Calculated properties

crystal & space group & case & functional & remark & result \\
\hline
Al$_2$O$_3$/GaN(0001) & - & O atom (bonded to 3 Al at 1.76 to 1.87 Å; 1.9 Å from the defect's centre; 3.9 Å into the amorphous Al2O3 from the interface at the Ga face (0001) of GaN) at an O vacancy (charge 0; 2.7 Å into the amorphous Al2O3 from the interface at the Ga face (0001) of GaN) in a stack & HSE06 & one small model of the interface; the glass has partly ordered & intrinsic-atomic-orbital (IAO) charge of O (ground state) -0.90 e \\
S at the Σ9 (114)[1-10] symmetric tilt grain boundary in fcc Ir & - & one solute atom per 1.25 nm² & RPBE & only its sign in r2SCAN was checked against measurements; the parted cell's thin grains changed as it relaxed & Rice-Wang change in the work of separation per solute atom (negative if embrittling) (solute at its most stable site on either fracture surface) -3.36 eV \\
the gas-phase ion-pair formation e⁻ + SiMe(NMe2)3 → Si(NMe2)3⁺ + CH3⁻ + e⁻ & - & - & B2GP-PLYP-D3(BJ)//ωB97X-D3(BJ) & not checked against measurements & thermochemical threshold energy at 0 K 8.71 eV \\
(101) surface of α-cristobalite SiO$_2$ with a single-silanol density of 4.9 nm⁻² & - & Si atom (in C6H18N3Si; bonded to 3 N, and to O of the surface) of the adsorbed product of the step O-H* + SiH(NMe2)3 → O-Si(NMe2)3* + H2, surface coverage 0.61 nm⁻² & HSE06 ΔSCF on r²SCAN+rVV10 geometries & its lab check passed, but had no case like this; the product may have lower forms & core-level Si 2p3/2 binding energy (from the vacuum level of the adsorbate-free surface, calibrated to one measured line) 107.09 eV; core-level Si 2p3/2 binding-energy shift (relative to the substrate's own line) -1.60 eV \\
monoclinic HfO2 & P21/c & interstitial C, net spin 1 μB at charge +1 and 0 μB at charge 0 & DD-r²SCAN & the host also self-traps holes; such values missed their lab check & emission width at 0 K (hole capture at charge 0) 0.63 eV \\
bare W(110) & - & reaction Hf(NEtMe)4 → Hf(NEtMe)3* + NEtMe* (Hf(NEtMe)4 = tetrakis(ethylmethylamido)hafnium) at a full inhibitor layer of butylphosphonic acid (bound by BuPO3H2 → PC4H10O3* + ½ H2; 5.4 per nm²), less one molecule per cell,, 1.48 nm² cell & optB88-vdW//r²SCAN+rVV10 & not checked against measurements; a surface atom is drawn up, over an unknown barrier; from a constrained structure, not a true saddle; its electronic state is in doubt; the inhibitors move aside, over an unknown barrier; the reference layer relaxed to a lower form & transition-state energy (relative to the separated reactants) 10.69 eV; activation barrier (from the adsorbed state) 11.66 eV; shift of the transition-state energy by the inhibitor (inhibited less uninhibited surface, each at its best site) 13.37 eV \\
aqueous cleavage of the Si-Si bond of Si(OSiH3)3-SiH3 (a cluster model of silicon under its native oxide) by F⁻ & - & extra explicit waters: 3, etchant: 1 M, mechanism: associative & PBE0-D3(BJ)/SMD//B3LYP-D4 & this method missed its lab check; in ωB97M-V/SMD it lies below a neighboring minimum, so is no barrier from that side & Gibbs energy of the first transition state relative to the separated reactants (Si-F forms, 25 °C) 49.0 kJ/mol \\
CH$_3$C(CH$_2$)CH$_3$ adsorbed on the Al/Co termination of CoAl(110) & - & - & detailed balance with unit sticking on r²SCAN+rVV10//rev-vdW-DF2 & the same calculation in rev-vdW-DF2 missed its lab check on binding energies; the slab's lower magnetic state isn't used & log10 of the desorption rate constant in s⁻¹ (200 °C) 2.5; log10 of the desorption rate constant in s⁻¹ (300 °C) 5.2; log10 of the desorption rate constant in s⁻¹ (400 °C) 7.1 \\
AlN & - & substitutional H impurity at the N site (H$_{\mathrm{N}}$), relaxed off-site H, interstitial–vacancy-like configuration, defect charge -2 & r²SCAN + T-matrix & not checked against measurements; the defect's scattering is probably a little low; a weak resonance can come from the cell's size; its structure depends on the supercell's size & resonant phonon-scattering frequency 4.3 THz \\
SiO$_2$/strained-Si$_{0.5}$Ge$_{0.5}$(001) (in-plane lattice constant of Si) & - & Si atom (bonded to 2 O at 1.65 Å, 1 B at 1.97 Å and 1 Ge at 2.44 Å; bonded to the added B; 0.5 Å into the amorphous SiO2 from the interface) at a Si dangling bond (backed by two Si and one Ge, a centre of the Pb family) with B in place of the Si (charge 0; 1.2 Å into the Si0.5Ge0.5 from the interface) in a stack & r²SCAN ΔSCF on HSE06 geometries & atoms' shifts narrowly missed their lab check; one small model of the interface; the alloy is an ordered stand-in; the frozen core made Si's shifts 12% too large in test molecules & core-level Si 2p binding-energy shift (relative to the same atom without the defect) -0.13 eV \\
Si substituting for Ni at the coincidence interface of NiAl(110) with Si-terminated 3C-SiC(111) & - & 1.16 nm² of interface per solute atom, surface cell ratio 10:14, relative rotation 10.9°, residual SiC strain 1.4% / -0.6% & RPBE & the same calculation in r2SCAN missed its lab check; an idealized interface, with no sites tried inside the SiC; includes a transfer of charge that parted faces wouldn't have & Rice-Wang change in the work of separation per solute atom (negative if embrittling) (solute on the SiC fracture surface) -0.88 eV \\
In-Zn-O in the amorphous phase (In:Zn at. ratio 5:1) & - & O atom (bonded to 3 In and 1 Zn at 1.92 to 2.31 Å), defect-free, melt-quenched sample 2 & LAK on r²SCAN geometries & such values missed their lab check; a learned potential made the glass & quadrupole coupling C_Q of ¹⁷O -2.21 MHz \\